Q: What does PBEsol+SOC give for Co4Si (space group I4/m, No. 87)?
A: The density of states N(E) averaged over approximately E_F ± 0.2 eV is 1.323 states/eV per atom, the maximum local spin moment is 1.178 Bohr magnetons and the maximum on-site orbital magnetic moment (absolute value) is 0.058 Bohr magnetons.

Task: estimate the HSE result for Mg2Cd4TeSSe4 (space group C2/m, No. 12) (-0.75% equibiaxial strain in (001)).
Answer: calculated smallest direct gap 0.446 eV, E(ε) − E(0) 0.959 meV atom⁻¹ and average of the two in-plane principal stresses (tension taken as positive) -0.915 GPa

Task: estimate the r2SCAN50 result for BSi2P (space group I-42d, No. 122).
Answer: calculated smallest direct gap 2.948 eV

Task: estimate the GGA-PBEsol result for MgCu2GeTe4 (space group I-42m, No. 121).
Answer: ΔH_f -0.23 eV atom⁻¹

Task: estimate the GGA-PBEsol result for Cs2Li2Cd2Se3S (space group C2, No. 5).
Answer: ΔH_f -1.07 eV atom⁻¹

Q: What does GGA-PBEsol give for GaAl3As3Bi (space group R3m, No. 160)?
A: The lowest zone-centre optic mode frequency (negative when imaginary) is 57.92 cm-1, the average lattice thermal conductivity at room temperature is 19.26 W/(m K), the κ_ph(300 K) perpendicular to the c axis is 18.96 W/(m K), the lattice thermal conductivity κ_L along c at room temperature is 19.86 W/(m K) and the orientation-averaged phonon thermal conductivity at room temperature for isotopically pure material is 19.35 W/(m K).

Q: What does r²SCAN give for SrThCl6 (space group R-3, No. 148)?
A: The static dielectric constant κ is 7.0.

Task: estimate the r2SCAN+D3(BJ) result for CdI2-type NiO2 (under uniaxial strain of +1.5% in the [1-100] direction).
Answer: lattice parameter a 2.809 Å, cell parameter along the c axis 4.328 Å, crystal density 5.138 g/cm3, mean nearest-neighbor separation 1.862 Å, shortest center-to-vertex distance in the O coordination polyhedron 1.862 Å and maximum first-shell O–neighbour separation r_max 1.873 Å

Q: What does r²SCAN give for Co4N (space group Pm-3m, No. 221) (+0.8% equibiaxial strain in (001))?
A: The net magnetization is 1.36 μB/atom.

Q: What does MACE-MPA-0 (machine-learned potential) give for Ba2AgCu (space group R3m) (-1% biaxial strain in the (11-20) plane) (remark: without LO-TO splitting)?
A: The maximum zone-center phonon frequency (no LO-TO splitting) is 125 cm-1.

Q: What does GGA-PBEsol give for TaMo3C2N2 (space group P3m1, No. 156)?
A: The bulk modulus B is 360 GPa.

Q: What does r²SCAN give for Nb3Ag2 (space group I4/mmm, No. 139)?
A: The basal-plane ρ_e-ph at room temperature is 25.22 uOhm cm, the e-ph resistivity at room temperature (I ∥ c) is 28.20 uOhm cm, the EPC constant λ is 0.546 and the electron mean free path (EMFP) at room temperature is 5.182 nm.